[PBEsol] ScInAlN3 (space group P3m1), (11-20) surface, 9.4 Å film: average nearest-neighbor distance = 2.055 angstrom, slab thickness d between the centres of the outermost atoms = 8.074 angstrom, minimum interatomic distance = 1.888 angstrom